Computed values

Compound & Symmetry & Case & Functional & Remark & Result \\
\hline
amorphous Si3N4 surface bearing 4.3 fluorine atoms and 4.3 NH groups per square nanometer & - & etch step (*N)SiF3 + HF(g) + HF(g) → *NH + HF(g) + SiF4(g) (HF breaking the last Si-N back bond, with a second HF as the proton's relay; once the site has reacted with 2 HF), at the Si that starts bonded to F at 1.57, F at 1.57, F at 1.58 and N at 1.68 Å, whose 1.68 Å bond breaks, 1.16 nm² cell & RPBE//r2SCAN+rVV10 & r2SCAN+rVV10 missed its lab check on barriers; a higher saddle may lie on the way; its edge-sharing tetrahedra may be unusually reactive; one patch of a glass that a learned potential made; one site of one small amorphous model; the reference surface relaxed to a lower form; the surface is metastable, as it has a lower form & energy of the transition state with respect to the infinitely separated reactants 0.85 eV; activation energy of the reverse reaction starting from the adsorbed products 1.56 eV \\
low-density a-InGaZnO4 (ρ = 5.53 g/cm³) & - & Ga atom (bonded to 4 O; to 5 O without the defect; 3.74 Å from the defect) at an O vacancy holding one H (charge -1; as H on metal; the missing O was bonded to 2 In, 1 Ga and 1 Zn; nearest metals Zn at 1.6 Å, In at 2.0 Å, In at 2.7 Å, Ga at 3.3 Å and Zn at 3.4 Å) & HSE06 on r2SCAN geometries & such values missed their lab check; a learned potential made the glass; metals trap two of the electrons, and in HSE06 such forms are almost never as stable as charge +1; includes a lasting rearrangement of the glass & ⁷¹Ga quadrupole coupling C_Q (eQV_zz/h) 33.3 MHz \\
hydrogen interstitial (H_i) in amorphous In-Zn oxide with In:Zn = 1:3 & - & Fermi level at the conduction band minimum, against ½H2 & HISS & a learned potential made the glass; not checked against measurements & formation energy spread (1σ) over sites at charge +1 0.20 eV \\
normal spinel magnesium aluminium oxide & - & Cr at an interstitial site & HSE06 & a lower state may be missing; less sure for a partly filled d or f shell; a charge may not be stable; the carriers may be the host's own; the host's gap may be too narrow; this method missed its lab check & (+4/+3) level relative to the valence band maximum 0.07 eV; (+4/+3) level's depth below the conduction band minimum 7.12 eV \\
gas-phase dissociation PCl2(NHtBu) → PCl2 + NHtBu & - & - & B2GP-PLYP-D3(BJ)//ωB97X-D3(BJ) & not checked against measurements & bond dissociation energy at 0 K 3.29 eV \\
I41/amd TiO2 (anatase) as a freestanding (101) slab 4 cation layers thick & - & 2×1 cell, with 4 HF taken up on each face per 39 Å² cell & r2SCAN+rVV10 & not checked against measurements; some molecules are loosely bound and turn easily; sensitive to the arrangement of H & interplanar spacing of cation planes 1 and 2, indexed from the surface with the higher vacuum energy level 3.519 Å; interplanar spacing of cation planes 2 and 3, indexed from the surface with the higher vacuum energy level 3.517 Å; interplanar spacing of cation planes 3 and 4, indexed from the surface with the higher vacuum energy level 3.520 Å \\
bixbyite indium sesquioxide & Ia-3 & B at an interstitial site, charge +3, no free-carrier scattering, 1e20 defects/cm³ & PBEsol (partly with r2SCAN force constants) + T-matrix and Boltzmann transport & the same calculation in r2SCAN missed its lab check on dopants that give free carriers; the defect's scattering is probably a little low & loss of lattice thermal conductivity (LTC) at room temperature 28 %; Δ(1/κ) at room temperature 30 m K/kW \\
slab model of the tetragonal ZrO2 (112) surface (P42/nmc, free-standing, 8 cation layers) & - & indexed on a 3.6 × 3.6 × 5.2 Å cell, with 3 × (O replaced by 2 F) on each face per 37 Å² cell & one-shot HSE06 on r2SCAN+rVV10 orbitals and geometries & not checked against measurements; it may have no barrier to the lower form; only metastable & surface energy (mean of both faces, relative to the crystal and free HF and H2O at 0 K) -1.1 J m-2; E_rel w.r.t. bulk monoclinic P21/c, HF(g) and H2O(g) at 0 K -230.1 meV per cation; ΔE_rxn per O exchanged for 2 F (clean-slab reference, HF consumed, H2O formed, negative if favored) -2.107 eV; change in ionization potential relative to the bare film (from the bulk VBM, averaged over both surfaces) 3.58 eV \\